Simulation summary

Within PW6B95-D3(BJ)//ωB97X-D3(BJ), gas-phase ligand exchange between RhCl3 and GeH4 to form RhHCl2 and GeH3Cl (remark: not checked against measurements; a ground state's spin is unsure; a lower saddle may exist) is found to have a transition-state enthalpy at 298 K (relative to the separated reactants, singlet path, step 1 of 2) of -39.0 kJ/mol. Within TASK on r²SCAN geometries, α-Ga2O3 in space group R-3c with Ge on 1.56% of its Ga sites, N(Ge) = 6.5×10²⁰ cm⁻³ (non-SOC calculation, ordered array of neutral impurities, host at its undoped r2SCAN lattice constants) (remark: the same calculation in HSE06 missed its lab check) is found to have a Fermi level above the valence band edge of 5.317 eV, an optical effective mass of the electrons of 0.390 m_e and a unscreened plasma energy of 1.51 eV.